At the r²SCAN level, an O atom (bonded to 3 In and 1 Zn at 1.99 to 2.31 Å) in amorphous mixed oxide of indium, gallium and zinc in the atomic proportions 2:1:1 (melt-quench model no. 8, without defects) (remark: such values missed their lab check; a learned potential made the glass) shows a ¹⁷O quadrupole coupling C_Q (eQV_zz/h) of -3.10 MHz and a η$_Q$ of 0.82.
According to HSE06 on r2SCAN geometries, an O atom (bonded to 2 Ga and 1 Zn at 1.83 to 1.91 Å) in amorphous Ga-Zn-O with Ga:Zn = 2:1 (melt-quench model no. 3, without defects) (remark: such values missed their lab check; a learned potential made the glass) has a ¹⁷O quadrupole coupling C_Q (eQV_zz/h) of 6.83 MHz.
At the PBEsol at r2SCAN's lattice level, N on O's site next to a vacancy of O in rutile SnO2 in P42/mnm (charge +1, Cs but nearly C2v symmetry) shows a mean N–Sn distance (defect N to 2 Sn neighbours) of 1.978 angstrom.
According to r2SCAN+rVV10, the reaction Cl* + H* → HCl(g) (recombinative desorption) at the two atoms of one dimer (Ga-Cl and P-H) on otherwise clean GaP(001)-2×4, mixed-dimer model (simulation box cross-sectional area: 2.36 nm2) (remark: this method missed its lab check on barriers; no saddle was found) has an E$_a$ of 1.71 eV.
According to one-shot HSE06 on r2SCAN+rVV10 orbitals and geometries, a free-standing (010) film of 6 cation layers cut from monoclinic (P21/c) Hf0.5Zr0.5O2 (Hf and Zr in alternate planes, with 2 × (O replaced by 2 F) on each face per 27 Å² cell) (remark: not checked against measurements; the k-mesh can miss a band edge) has an electron affinity E$_{ea}$ of the termination with the higher vacuum energy, using the bulk conduction band edge of 4.33 eV and an electron affinity E$_{vac}$ − E$_C$ (bulk E$_C$, lower of the two faces' vacuum levels) of 3.50 eV.
According to optB88-vdW//rev-vdW-DF2, the loss of one H atom from adsorbed HfH(NH) to the Hf/N-terminated HfN(100) surface, leaving Hf(NH)* and H* (remark: this method puts whole depositions too far uphill) has an energy change of the surface reaction, each species adsorbed on its own of 0.74 eV.
According to RPBE//rev-vdW-DF2, the IrF$_6$ adsorbate on the IrAl(110) slab with mixed Al–Ir termination and a pre-existing adlayer of 6.8 CH$_3$ units per nm² (slab area 1.02 × 10⁻¹⁴ cm² per cell) (remark: the same calculation in rev-vdW-DF2 missed its lab check on clean surfaces; an adsorbed state may be short-lived) has an adsorption energy (negative values indicate binding) of -1.53 eV.
At the CCSD(T)//ωB97X-D3(BJ) level, the gas-phase dissociative ionization e⁻ + nacnac → CH3NC(CH3)CHC(CH3)N⁺ (rearranged) + CH3 + 2 e⁻ (parent molecule: the neutral radical of the N,N'-dimethyl-2,4-pentanediiminato ligand) (remark: not checked against measurements) shows a 0 K thermochemical threshold energy of 8.49 eV.
According to harmonic transition-state theory on RPBE//rev-vdW-DF2, the reaction Al(N(CH3)2)(dmap)* → Al(dmap)* + N(CH3)2* on Al/Cu-terminated θ-CuAl2(101) (dmap: 1-dimethylamino-2-propoxide) has a log10 of the forward rate coefficient in s⁻¹ at 200 °C of 8.6, a log10 of the forward rate coefficient in s⁻¹ at 300 °C of 9.6, a log10 of the forward rate coefficient in s⁻¹ at 400 °C of 10.3 and a log10 of the reverse rate constant in s⁻¹ at 300 °C, per site at unit coverages of 8.3.
At the r2SCAN+rVV10 level, the band of the symmetric C-H stretch of CH3 bonded to Si (3 modes per cell) at the reacting site before the step O-SiMe3* + MoO2Cl2 → O-MoO2Cl* + SiMe3Cl (earlier: SiMe3(NMe2) binds at O-H and loses NMe2 as HNMe2) on α-cristobalite SiO$_2$(101) surface with 4.9 single silanol groups per nm² (computational cell 1.6 nm² in area) shows an average length of the bonds undergoing the stretching vibration of 1.095 angstrom and a Cartesian interatomic force constant along the bond of 30.0 eV/Å².
At the r²SCAN level, an O atom (bonded to 3 In and 1 Ga; 3.78 Å from the defect) at an O vacancy (charge +2; the missing O was bonded to 2 In and 1 Ga; nearest metals Ga at 2.0 Å, In at 2.3 Å, In at 2.5 Å, Ga at 2.7 Å and In at 3.0 Å) in amorphous In-Ga oxide (In:Ga = 2:1) (remark: such values missed their lab check; a learned potential made the glass) shows a ¹⁷O quadrupole coupling C_Q (eQV_zz/h) of -2.65 MHz and a η$_Q$ of 0.35.
According to r2SCAN+rVV10 with HSE06 band edges, a ruthenium-for-germanium substitution (Ru$_{\mathrm{Ge}}$) in Ge$_4$Se$_3$S in P$\bar{1}$, no. 2 (ordered alloy, 2i site coordinated by 1 S and 2 Se, mean distance 2.53 Å) (remark: less sure for a partly filled d or f shell; a charge may not be stable) has an acceptor ionization energy (0/-) of 0.96 eV, a (0/-) thermodynamic transition level below the conduction band edge of 0.49 eV, a (-/2-) thermodynamic transition level above the valence band edge of 1.13 eV and a (-/2-) thermodynamic transition level below the conduction band edge of 0.32 eV.